Simulation summary

crystal  space group  system  method  defect formation energy [eV]
La3YIn4  P4/mmm  neutral In-on-La antisite (8-fold site), 32-atom cell, from the pure elements  DFT-r2SCAN  1.05
AgNiTe$_{2}$  R-3m  O$_\text{i}^{0}$ center, 28-atom cell, from the pure elements  DFT-r2SCAN  -0.82